| Crystal | Case | Functional | Remark | Thermodynamic (+2/0) level measured downwards from the conduction band minimum, with the site optimized separately for each charge state [eV] |
|---|---|---|---|---|
| an O vacancy in amorphous In-Ga-Zn oxide (In:Ga:Zn = 2:1:1) | 171-atom sample no. 4 | DFT (r2SCAN) | a learned potential made the glass; not checked against measurements; the RPA puts such levels lower in energy; corrected for the glass's own relaxation | -0.57 |